| crystal | space group | case | theory | remark | result |
|---|---|---|---|---|---|
| tetragonal LaMn2Ga2 | I4/mmm, tetragonal | - | PET-OMat-S (machine-learned potential) | not the ground state | wavenumber of the lowest-lying optical phonon at the Brillouin zone centre (negative if imaginary) 103.8 cm⁻¹ |
| In3GaAs3Sb | Pmm2 | on the lattice of In3GaP3Sb | DFT-HSE06 | - | wavenumber of the lowest-lying optical phonon at the Brillouin zone centre (negative if imaginary) 32.79 cm⁻¹ |
| rhombohedral InGa5AlP7 | R3m, rhombohedral | on the lattice of InGa5AlAs7 | DFT-r2SCAN | - | wavenumber of the lowest-lying optical phonon at the Brillouin zone centre (negative if imaginary) 41.76 cm⁻¹ |
| orthorhombic Hf3CP2 | Immm, orthorhombic | - | DFT-PBEsol | - | wavenumber of the lowest-lying optical phonon at the Brillouin zone centre (negative if imaginary) 80.23 cm⁻¹ |
| SnGe | P-3m1 | at 4 GPa | optB88-vdW | - | wavenumber of the lowest-lying optical phonon at the Brillouin zone centre (negative if imaginary) 27.99 cm⁻¹ |
| ottemannite (Sn2S3) | Pnma | +1.5% uniaxial strain along [010] | PBEsol0 | - | wavenumber of the lowest-lying optical phonon at the Brillouin zone centre (negative if imaginary) 31.35 cm⁻¹ |
| orthorhombic BaMgTe2 | Cmcm, orthorhombic | - | DFT-PBEsol | - | wavenumber of the lowest-lying optical phonon at the Brillouin zone centre (negative if imaginary) -38.85 cm⁻¹; mean clamped-ion dielectric constant 6.592; directionally averaged long-wavelength refractive index 2.567 |
| TaW3 | Immm | - | DFT-HSE06 | - | wavenumber of the lowest-lying optical phonon at the Brillouin zone centre (negative if imaginary) 153.7 cm⁻¹ |